DFT results

MnGeF₄ (R3̄m) was studied in PBEsol+SOC, where its net magnetic moment μ equals 0.83 μ_B/atom.